Simulation summary

## IrNi₄(101) surface (I4/m), slab thickness = 9.0 Å
optPBE-vdW results
remark: doubtful: it includes the strain energy of another functional's geometry
surface formation energy: 2.41 J/m2

## Ni₂CuIn₂(10-10) surface (P-3m1), slab thickness = 10.7 Å
r2SCAN meta-GGA results
surface formation energy: 1.58 J/m2

## Ba4SbBr5 (C2/m)
DFT (PBEsol) results
remark: doubtful
mh* (harmonic average over directions): 1.549 m0

## Ca₃Ga₂Ge₄ (C2/m)
PET-MAD-S 1.6 (machine-learned potential) results
ΔHf: -0.56 eV atom⁻¹

## La₃Ni₂Ge₂ (Immm)
r2SCAN meta-GGA results
V/N: 23.7 Å³ per atom

## Sr₄SnO₆ (R-3c)
r2SCAN+rVV10 results
calculated largest energy gap near the Fermi level: 3.669 eV
calculated HOMO-LUMO gap: 3.669 eV

## Ge₂Si (P2₁), neutral Liᵢ, in the silicon-rich limit, using a cell of 24 atoms
optB88-vdW results
remark: doubtful: it includes the strain energy of another functional's geometry
defect formation energy: 0.51 eV

## Zr3S (I-4)
r2SCAN meta-GGA results
V/N: 19.5 Å³ per atom

## PtNi₆Ge (P-6m2), neutral Hᵢ, pure-element reservoirs, 24-atom supercell
DFT (PBEsol) results
defect formation energy: -0.30 eV

## AgF2H (R-3m), (11-20) surface, 9.2 Å film
WC results
electron affinity χ: 4.05 eV

## Mn₃Ga(10-10) surface (P6₃/mmc), slab thickness = 8.8 Å
DFT (PBEsol) results
remark: not the ground state; doubtful: the cells may be in different spin or electronic states, so their differences needn't come from the stated change
magnetic moment: 0.07 Bohr magnetons per atom

## MgLaCd (Cmcm)
BLYP results
remark: doubtful: it includes the strain energy of another functional's geometry
mixing energy relative to MgLa₂ and MgCd₂ in the I4/mmm structure: -154.6 meV/atom

## RbGeSbBr₆(11-20) surface (P312), slab thickness = 7.2 Å
HLE16 results
ionization potential: 7.88 eV

## Ta₃W (R-3m), neutral V_W, in the tungsten-rich limit, using a cell of 32 atoms
r2SCAN meta-GGA results
defect formation energy: 4.04 eV

## Hf₂Zn(100) surface (I4/mmm), slab thickness = 9.6 Å
DFT (PBEsol) results
D(E) averaged from about 0.2 eV below to about 0.2 eV above EF: 0.951 states/eV per atom

## hcp Al (P63/mmc), (10-11) surface, 15.3 Å film
HSEsol results
calculated band gap: 0.00 eV
experiment: bulk Al (Fm-3m): band gap = 0 eV (a metal, no gap)

## Hf₃Si (Pm-3n), Ta_Hf, on 1 of 24 sublattice sites
DFT (PBEsol) results
D(E) averaged from about 0.4 eV below to about 0.4 eV above EF: 1.068 states/eV per atom

## Ta2Nb5Pd (I4/mmm), neutral Ta-on-Pd antisite, 32-atom cell, from the pure elements
r2SCAN meta-GGA results
defect formation energy: 0.46 eV

## Co₃PtNi₂, (001) slab, approximately 10 Å thick, with Fe on the outermost Co sites
HISS results
calculated band gap: 0.00 eV

## GaAl6BN8 (F-43m), neutral B-on-N antisite (next to 1 B), 32-atom cell
optPBE-vdW results
total spin magnetic moment of the cell: 1.999 μ_B
highest spin moment of any atom: 0.583 μ_B

## Nb₂Co₃Cu (R-3m), neutral V_Co, calculated in a cell of 24 atoms
r2SCAN+rVV10 results
remark: doubtful: the cells may be in different spin or electronic states, so their differences needn't come from the stated change
D(E) averaged from about 0.4 eV below to about 0.4 eV above EF: 0.992 states/eV per atom
total spin magnetic moment of the cell: 20.36 μ_B

## In₃GaAlSb₅(100) surface (Imm2), slab thickness = 9.0 Å
HSE06 hybrid DFT results
calculated band gap: 1.14 eV

## TiRhCo₂ (P4/mmm), neutral Ti_Rh, pure-element reservoirs, 32-atom supercell
r2SCAN+rVV10 results
remark: doubtful: the cells may be in different spin or electronic states, so their differences needn't come from the stated change
defect formation energy: 0.50 eV

## D022 NbAl₃ (I4/mmm)
OFR2 results
D(E) averaged from about 0.4 eV below to about 0.4 eV above EF: 0.175 states/eV per atom